DFT results

According to B3LYP-D4/C-PCM with no outer waters, aqueous [V(NH3)(OH)(H2O)4]²⁺ (octahedral, triplet) has a length of the O–H bond to the most positive H atom of 0.972 angstrom, a vibrational zero-point energy of 395.9 kJ mol⁻¹ and a vanadium coordination number (CN) of 6.
At the B3LYP-D4/C-PCM with no outer waters level, aqueous [Ga(C10H13N2O8)(H2O)] (octahedral, singlet, ligand bound by 2 amine N and 3 carboxyl O, protonated at carboxyl O; ligand, in any protonation state: ethylenediaminetetraacetate) shows a length of the O–H bond to the most positive H atom of 0.972 angstrom, a vibrational zero-point energy of 729.6 kJ mol⁻¹ and a gallium coordination number (CN) of 6.
According to B3LYP-D4/C-PCM with no outer waters, [Zr(C2H3O2)2(OH)3]− in water (distorted pentagonal bipyramidal, singlet, ligand bound by 4 carboxyl O; ligand, in any protonation state: acetate) has a length of the O–H bond to the most positive H atom of 0.968 angstrom, a vibrational zero-point energy of 361.0 kJ mol⁻¹ and a zirconium coordination number (CN) of 7.
At the B3LYP-D4/C-PCM with no outer waters level, aqueous [Ta(C6H5O3)(OH)4] (distorted octahedral, singlet, ligand bound by 1 carbonyl O and 1 phenolic O; ligand, in any protonation state: maltolate) shows a length of the O–H bond to the most positive H atom of 0.968 angstrom, a vibrational zero-point energy of 401.0 kJ mol⁻¹ and a tantalum coordination number (CN) of 6.